Computed values

crystal; system; method; remark; ¹⁷O NMR quadrupolar coupling parameter C_Q [MHz]
amorphous gallium-zinc oxide (5:1 Ga:Zn); O atom (bonded to 3 Ga at 1.86 to 1.92 Å) (the higher in coupling of 2 such), melt-quench model no. 3, without defects; LAK on r2SCAN geometries; "such values missed their lab check; a learned potential made the glass"; 4.94
amorphous mixed oxide of indium, gallium and zinc in the atomic proportions 1:4:1; O atom (bonded to 1 In and 2 Ga at 1.84 to 2.11 Å), melt-quench model no. 3, without defects; LAK on r2SCAN geometries; "such values missed their lab check; a learned potential made the glass"; 5.46